With rev-vdW-DF2, we obtain for Al(CH3)3 on Al/Ni-terminated NiAl(110) in the presence of preadsorbed nickel (22.4 × 10¹⁴ atoms/cm²) (surface cell area 0.94 nm²) (remark: the surface itself rearranges; the program warned about an electronic state; the layer rearranges into a higher form than its reference, and a lower one may exist; an adsorbed state may be short-lived) a closest Al(ads)–Ni(surf) contact of 2.42 Å, a closest C(ads)–Ni(surf) contact of 1.97 Å, a closest H(ads)–Ni(surf) contact of 1.82 Å and a length of the longest Al-C bond within the adsorbed species of 2.31 Å.